formula  symmetry  system  functional  result
tetragonal SnAlSe  P4/nmm  -  optB88-vdW  calculated band gap 0.0 eV
rhombohedral ordered Mg0.2Cd0.2Zn0.6S  R3m  +2% [1-100] uniaxial strain  PBEsol  energy relative to the unstrained cell 1.866 meV/atom; uniaxial stress, positive in tension 1.445 GPa